{"compound": "a free-standing (001) film of 3 cation layers cut from tetragonal (P42/nmc) HfO2", "system": "indexed on a 3.6 × 3.6 × 5.2 Å cell, bare, held to its symmetry", "method": "r²SCAN+rVV10", "remark": "not checked against measurements; keeps its phase only while its symmetry is held", "σ_surf along the 5.04 Å cell vector (tension-positive convention) [N/m]": 2.09, "surface stress f⊥ (perpendicular to the 5.04 Å cell edge, positive for tension) [N/m]": 2.09, "surface shear stress magnitude along the 5.04 Å cell vector [N/m]": 0.01}
{"compound": "a free-standing (101) film of 12 cation layers cut from polar orthorhombic (Pca21) Hf0.5Zr0.5O2", "system": "polar axis c, Hf and Zr in alternate planes, 1×2 cell, with 1 × (O²⁻ added on the positive face and O²⁻ taken off on the negative face) per 74 Å² cell", "method": "r²SCAN+rVV10", "remark": "not checked against measurements", "σ_surf along the 5.04 Å cell vector (tension-positive convention) [N/m]": -1.39, "surface stress f⊥ (perpendicular to the 5.04 Å cell edge, positive for tension) [N/m]": 4.04, "surface shear stress magnitude along the 5.04 Å cell vector [N/m]": 0.59}